According to r2SCAN+U, TlNpSn2Cl8 (space group P-1) has a μ0M of 0.12 T. At the HSE06 level, K2CeScSe4 (space group P2/m) shows a calculated minimum direct band gap of 2.54 eV. At the r2SCAN level, LaPtAuGa2 (space group P4/nmm) shows a formation enthalpy of -0.94 eV atom⁻¹. At the r2SCAN level, Nb5MoSb2 (space group P-4m2) shows a volume-specific absorption cross-section σ_abs/V of a small sphere in H₂O (400–700 nm) of 9.4 μm²/μm³ and a volume-specific absorption cross-section σ_abs/V of a small sphere in H₂O (700–1350 nm) of 3.3 μm²/μm³. According to r2SCAN, Sc6O5 (space group C2/m) has a calculated electronic band gap of 0.00 eV. According to r2SCAN shifted to the HSE06 gap, MgP2O6 (space group C2/c) has a n (λ = 589 nm, E nearly ⊥ bc) of 1.57, a nb(589 nm) of 1.58 and a n(589 nm) at 8° from c of 1.59. Measurements on MgP2O6 (amorphous) find a refractive index of 1.4974 (at 546.06 nm, melt-quenched glass). At the r2SCAN+rVV10 level, C14H28CoN2O16P4 (space group P-1) shows a number of 2p electrons per nitrogen atom in filled states of 3.9, a mean energy of the filled nitrogen 2p states measured from the valence band edge of -8.87 eV, a number of 1s electrons per hydrogen atom in filled states of 0.5, a mean energy of the filled hydrogen 1s states measured from the valence band edge of -7.28 eV, a number of 3d electrons per cobalt atom in filled states of 7.2 and a mean energy of the filled cobalt 3d states measured from the valence band edge of -1.80 eV. According to r2SCAN+rVV10, Nb2SiSe4 (space group P21/c) has a mean atomic volume of 21.5 Å³/atom.